First-principles data

## Ca47MnSn16O16 (I4/mmm)
r²SCAN results
shear modulus: 51 GPa
Young's modulus: 119 GPa

## Mg3TeO6 (R-3)
r²SCAN results
shear modulus: 78 GPa
Young's modulus: 198 GPa

## GdNi2Sn (Pmma, #51)
r²SCAN results
shear modulus: 23 GPa
Young's modulus: 63 GPa

## Ba2Ti6O13 (C2/m, #12)
r²SCAN results
shear modulus: 71 GPa
Young's modulus: 182 GPa

## β-zirconium monosilicide
r²SCAN results
shear modulus: 98 GPa
Young's modulus: 242 GPa

## Tl2SeO4 (Pnma)
r²SCAN results
shear modulus: 7 GPa
Young's modulus: 20 GPa

## Ti4CN3 (Pm-3m, #221)
r²SCAN results
shear modulus: 210 GPa
Young's modulus: 507 GPa

## LiMg3Zn (R3m, #160)
r²SCAN results
shear modulus: 30 GPa
Young's modulus: 72 GPa

## LaPd2Ga3 (P6/mmm, #191)
r²SCAN results
shear modulus: 51 GPa
Young's modulus: 134 GPa

## BaGa3Sn (I4mm, #107)
r2SCAN+rVV10 results
shear modulus: 25 GPa
Young's modulus: 66 GPa

## K3AgSn3Se8 (P4/nbm, #125)
r2SCAN+rVV10 results
shear modulus: 13 GPa
Young's modulus: 32 GPa

## Tc3Ni9Ga3Al (P4/mmm, #123)
r²SCAN results
shear modulus: 74 GPa
Young's modulus: 198 GPa

## MgZr2N (R-3m, #166)
r²SCAN results
shear modulus: 41 GPa
Young's modulus: 107 GPa

## In16Ge15RuTe48 (P31m)
r2SCAN+rVV10 results
shear modulus: 15 GPa
Young's modulus: 38 GPa

## dolomite-type CaSn(BO3)2
r²SCAN results
shear modulus: 65 GPa
Young's modulus: 165 GPa

## Zr2CuAl (Fm-3m, #225)
r²SCAN results
shear modulus: 35 GPa
Young's modulus: 96 GPa

## MgTi4N5 (Immm)
r²SCAN results
shear modulus: 201 GPa
Young's modulus: 482 GPa

## Lu2Pt (Pnma, #62)
r²SCAN results
shear modulus: 29 GPa
Young's modulus: 78 GPa

## HfRu3Ga2 (P-3m1)
r²SCAN results
shear modulus: 102 GPa
Young's modulus: 265 GPa

## HfCo4Ge2 (P42/mnm, #136)
r²SCAN results
shear modulus: 65 GPa
Young's modulus: 172 GPa

## Li4Pr3Sn4 (Immm, #71)
r²SCAN results
shear modulus: 38 GPa
Young's modulus: 91 GPa

## Zr4FeN2 (Cmcm, #63)
r²SCAN results
shear modulus: 109 GPa
Young's modulus: 270 GPa

## A15 Mo3Ge
r²SCAN results
shear modulus: 128 GPa
Young's modulus: 329 GPa

## Sc15OsMo8O48 (Fmm2, #42)
r²SCAN results
shear modulus: 88 GPa
Young's modulus: 230 GPa

## ScGeO3 (P-31m)
r²SCAN results
shear modulus: 53 GPa
Young's modulus: 139 GPa

## LiAg3O2 (Ibam, #72)
r²SCAN results
shear modulus: 21 GPa
Young's modulus: 59 GPa

## CaPt4In6 (I-42m, #121)
r²SCAN results
shear modulus: 45 GPa
Young's modulus: 118 GPa

## YZr4N4 (I4/m, #87)
r²SCAN results
shear modulus: 126 GPa
Young's modulus: 313 GPa

## RbPdCd3 (R-3m)
r2SCAN+rVV10 results
shear modulus: 14 GPa
Young's modulus: 38 GPa

## Fe3Ni13 (P-6m2, #187)
r²SCAN results
shear modulus: 102 GPa
Young's modulus: 264 GPa

## Sr2CdTeO6 (Fm-3m)
r2SCAN+rVV10 results
shear modulus: 60 GPa
Young's modulus: 157 GPa

## V3W6Mo2 (C2/m, #12)
r²SCAN results
shear modulus: 120 GPa
Young's modulus: 314 GPa